First-principles data

We ran HSE06 ΔSCF on r2SCAN+rVV10 geometries on a surface Si atom (bonded to 3 N, and to N of the adsorbate; 0.4 Å above the adsorbate-free surface's top heavy atom) beside reacted aniline (split into C6H6N (on Si) and H (on N)) on clean β-Si3N4(10-10) surface (surface coverage 0.76 nm⁻²) (remark: its lab check passed, but had no case like this; other products may be lower) and found that its core-level Si 2p3/2 binding energy (from the vacuum level of the adsorbate-free surface, calibrated to one measured line) is 107.75 eV and its core-level Si 2p3/2 binding-energy shift (relative to the substrate's own line) is 0.32 eV. When a surface Si atom (bonded to Si and 2 Ge, and to C of the adsorbate; 0.5 Å below the adsorbate-free surface's top heavy atom) beside intact adsorbed RuCp2 on uncovered (100) face of Si0.5Ge0.5, reconstructed into asymmetric dimers with primitive (2×2) periodicity (surface coverage 0.82 nm⁻²) is calculated with HSE06 ΔSCF on r2SCAN+rVV10 geometries (remark: its lab check passed, but had no case like this; one random arrangement of the alloy; partly dissociated, with a bond stretched by over 18%), the core-level Si 2p3/2 binding energy (from the vacuum level of the adsorbate-free surface, calibrated to one measured line) is 104.19 eV and the core-level Si 2p3/2 binding-energy shift (relative to the substrate's own line) is -0.03 eV. We ran r2SCAN ΔSCF on r2SCAN+rVV10 geometries on a surface Si atom (bonded to O and 2 C, and to Si of the adsorbate; 1.4 Å below the adsorbate-free surface's top heavy atom) beside reacted SiF2 (turned into CH3F2Si (with CH3 from the slab, on Si)) on α-cristobalite SiO2(101) with 2.4 OSiMe3 and 2.4 OH per nm² (coverage 0.61 per nm²) (remark: its lab check passed, but had no case like this; one of several forms of this termination; other products may be lower) and found that its core-level Si 2p3/2 binding energy (from the vacuum level of the adsorbate-free surface, calibrated to one measured line) is 105.78 eV, its core-level Si 2p3/2 binding-energy shift (relative to the substrate's own line) is -2.06 eV, its initial-state part of the Si 2p3/2 shift (relative to the substrate's own line) is -1.49 eV and its final-state (screening) part of the Si 2p3/2 shift (relative to the substrate's own line) is -0.57 eV.